Task: estimate the BLYP result for NiPt2Ta (#59).
Answer: calculated energy gap 0.00 eV